Within DFT (PBEsol), trigonal FeV₂ in P-3m1 is found to have a near-Fermi-level density of states (DOS, window half-width ≈ 0.2 eV) of 0.605 states/eV per atom.